MgZr2Ta3C6 (C2/m, monoclinic), (131) face
functional: r2SCAN
r2SCAN molecular adsorption energy of H2: -0.16 eV

SnHPO3 (C2/m)
functional: HSE06
calculated energy band gap: 4.31 eV

Ti7Sn16TeO48 (Cmmm, orthorhombic)
functional: HSEsol
calculated fundamental gap including spin–orbit effects: 1.81 eV
mass per unit volume: 6.34 g cm⁻³
signed distance to the hull of all other phases (positive above): 55 meV atom⁻¹

Ta8Mo4AsS23 (Cm)
functional: r2SCAN
maximum local magnetic moment: 0.54 μ_B
saturation magnetisation μ_0M_s: 0.00 T
absolute value of the spin polarization at E_F: 0.00 %
FM stabilisation energy against the most favourable competing order: -28 meV per magnetic atom

TaW3TcO15 (P21, monoclinic)
functional: r2SCAN
total magnetic moment per atom: 0.00 μB/atom

Ga2SbP (I-42d, tetragonal)
functional: r2SCAN+rVV10
modulus of elasticity in shear: 45 GPa
Young's modulus E: 112 GPa

FeCo2Ni2Zn (P4/mmm, tetragonal)
functional: r2SCAN
maximum local magnetic moment: 2.94 μ_B
saturation magnetisation μ_0M_s: 0.00 T
absolute value of the spin polarization at E_F: 0.00 %
FM stabilisation energy against the most favourable competing order: -5 meV per magnetic atom

Hf9GeTe17 (P3m1, trigonal)
functional: r2SCAN
heat of formation: -0.89 eV per atom